First-principles data

## cubic PtAlSi (F-43m)
r2SCAN meta-GGA results
volume per atom: 16 A^3/atom

## LaZnO2 (P21/c)
r2SCAN meta-GGA results
magnetic moment per atom: 0.0 Bohr magnetons per atom

## triclinic Mg2Ga2PN5 (P1)
r2SCAN+rVV10 results
theoretical band gap Eg: 3.4 eV

## tetragonal YIr2Pt5Al4 (I4/mmm)
r2SCAN meta-GGA results
volume per atom: 15 A^3/atom

## rhombohedral Sc3Ti5N8 (R-3m)
r2SCAN meta-GGA results
magnetic moment per atom: 0.0 Bohr magnetons per atom

## rhombohedral Bi2VTe5 (R-3m)
r2SCAN+rVV10 results
remark: the magnetic order is undecided
magnetic moment per atom: 0.2 Bohr magnetons per atom

## monoclinic Co13Ir2Pd2B2 (P2/m)
r2SCAN meta-GGA results
maximum magnetic moment on an individual atom: 2.11 Bohr magnetons
saturation magnetic polarisation Js: 1.42 T
spin polarization ratio at the Fermi energy (absolute value): 62 %
energy advantage of parallel spin alignment over the best alternative arrangement: 44 meV per magnetic atom

## MnO (Pca21)
r2SCAN+U results
formation enthalpy: -1.9 eV atom⁻¹
experiment: MnO (cubic, Fm-3m): formation enthalpy = -385.1 kJ/mol, or -1.996 eV/atom (298 K)

## Zr3MoN5 (P21/m)
HSE06 hybrid DFT results
theoretical smallest direct band-gap energy Eg,dir: 0.79 eV
theoretical density: 6.98 g/cm3

## monoclinic HfSe2S (P21/m), (100)-oriented surface
r2SCAN+rVV10 results
γ_surf: 0.3 J/m²

## tetragonal Mg2SiTe4 (P-42c)
r2SCAN+rVV10 results
formation enthalpy: -0.5 eV atom⁻¹

## tetragonal La3B2 (P4/mbm), no spin
r2SCAN meta-GGA results
theoretical density: 6.00 g/cm3
cohesive energy: 5.13 eV atom⁻¹
density of states at the Fermi level: 0.70 per eV per atom

## (N3S4)(NO3) (P21/c)
HSE06+D3 results
formation enthalpy: 0.2 eV atom⁻¹

## hexagonal Cr5Si3 (P63/mcm)
DFT (PBEsol) results
formation enthalpy: -0.3 eV atom⁻¹
experiment: Cr5Si3 (I4/mcm): formation enthalpy = -64 kcal/mol (298 K)

## tetragonal V2GaSn (P4/mmm)
r2SCAN meta-GGA results
maximum magnetic moment on an individual atom: 2.36 Bohr magnetons
saturation magnetic polarisation Js: 0.00 T
spin polarization ratio at the Fermi energy (absolute value): 0.00 %
energy advantage of parallel spin alignment over the best alternative arrangement: -208 meV per magnetic atom

## Ca2Pd2O5 (Pnma)
r2SCAN meta-GGA results
volume per atom: 13 A^3/atom

## orthorhombic Mn2HfSe4 (Cmmm)
r2SCAN meta-GGA results
volume per atom: 23 A^3/atom

## Mo2O5 (P4/n)
r2SCAN+U results
bulk elastic modulus: 34 GPa

## LaVMnB6 (Imm2), (011) surface
r2SCAN meta-GGA results
γ_surf: 2.4 J/m²

## monoclinic BaYZrPdAu (C2/m)
r2SCAN meta-GGA results
magnetic moment per atom: 0.0 Bohr magnetons per atom

## Bi2Sb2PoSe2 (R-3m)
r2SCAN with spin-orbit coupling results
signed inversion gap at the r2SCAN level (positive if normal, negative if inverted): -1.05 eV

## monoclinic Cs2TlErBr6 (P21/c)
HSE06 hybrid DFT results
remark: 4f levels left out
theoretical band gap Eg: 4.6 eV

## LaTiRuO6 (P312)
r2SCAN, by a search for non-collinear orders results
net magnetisation with non-collinear spins allowed: 0.00 μB per formula unit

## triclinic SrLa2CoO6 (P-1)
r2SCAN+U results
theoretical density: 5.84 g/cm3
E_hull (compound itself excluded from the hull): 65 meV per atom

## triclinic Ca2Bi2(PO4)3Cl (P1)
r2SCAN+rVV10 results
bulk elastic modulus: 65 GPa

## monoclinic Ti2WO6 (P21/m)
r2SCAN+U results
maximum magnetic moment on an individual atom: 0.84 Bohr magnetons
saturation magnetic polarisation Js: 0.00 T
energy advantage of parallel spin alignment over the best alternative arrangement: -16 meV per magnetic atom

## monoclinic LiYFe2Te4 (P2/m)
r2SCAN meta-GGA results
formation enthalpy: -0.7 eV atom⁻¹

## hexagonal RbTaS3 (P63mc)
HSEsol results
formation enthalpy: -1.2 eV atom⁻¹

## BaMoO3F2 (P-1), (10-1) surface
r2SCAN meta-GGA results
γ_surf: 0.3 J/m²

## tetragonal Ni3Cu (I4/mmm)
r2SCAN meta-GGA results
formation enthalpy: 0.0 eV atom⁻¹

## tetragonal TiVAl4 (I41md)
r2SCAN meta-GGA results
remark: the magnetic order is undecided
magnetic moment per atom: 0.0 Bohr magnetons per atom

## monoclinic LaAlO3 (P21/m)
r2SCAN meta-GGA results
shear modulus: 61 GPa
Young modulus: 157 GPa